PbCuO2Cl (Cmcm) was studied in r²SCAN shifted to the HSE06 gap, where its theoretical excess of the optical onset over the energy gap equals 0.20 eV, its photon energy at which the direct absorption coefficient reaches 10 μm⁻¹ equals 2.04 eV, its direct optical absorption coefficient α at λ = 589 nm equals 11 per μm and its ideal solar cell efficiency η (thickness L = 0.5 μm, direct absorption) equals 19.6 %.
Within DFT-r2SCAN, Sr2Rh3As2 (C2/m) is found to have a maximum ρλ over the transport axes of 168 ×10⁻¹⁶ Ω m².
Rb3Cr2Br9 (P63/mmc) was studied in r²SCAN+U+rVV10, where its net magnetization equals 0.00 μ_B/atom.
Within DFT-r2SCAN, SrMg30ZnO32 (P4/mmm) is found to have an effective mass of electrons of 0.37 m_0.
Within DFT-HSE06, Ba7Sc6Al2O19 (P63/mmc) is found to have a theoretical VBM–CBM gap of 3.82 eV.
Within DFT-r2SCAN, BaSr4U3O14 (Cmce) is found to have a V/N of 16.2 A^3/atom.
Within DFT-r2SCAN, Ca2PtIn3 (P63/mmc) is found to have a magnitude of the In quadrupole coupling constant of 185 MHz and a highest-frequency In NQR line of 30.6 MHz.
Ba3H2As4O14 (C2/c) was studied in DFT-r2SCAN, where its C46 equals 4.3 GPa.